Simulation summary

| Formula | Case | Functional | Remark | Quadrupole coupling C_Q of ¹⁷O [MHz] | Field-gradient asymmetry η |
|---|---|---|---|---|---|
| amorphous In-Ga-O with In:Ga = 1:5 | O atom (bonded to 2 In and 2 Ga; 3.21 Å from the defect) at an O vacancy (charge 0; the missing O was bonded to 1 In and 2 Ga; nearest metals Ga at 1.5 Å, In at 1.8 Å, Ga at 2.3 Å, Ga at 3.2 Å and Ga at 3.4 Å) | r²SCAN | such values missed their lab check; a learned potential made the glass | -1.95 | 0.66 |
| amorphous Ga-Zn-O with Ga:Zn = 1:1 | O atom (bonded to 3 Ga and 1 Zn at 1.87 to 2.27 Å), defect-free, melt-quenched sample 4 | r²SCAN | such values missed their lab check; a learned potential made the glass | 3.09 | 0.36 |